Pb10ZnCdTe12 (C2/m)
functional: rSCAN
remark: doubtful: it includes the strain energy of another functional's geometry
energy of mixing ΔE_mix (reference states: Pb5ZnTe6 and Pb5CdTe6, both in space group C2/m): 0.186 meV atom⁻¹